First-principles data

r2SCAN meta-GGA run on YPtIn [P-62m, No. 189], r2SCAN structure finished: mean Fermi velocity = 4.86 ×10⁵ m/s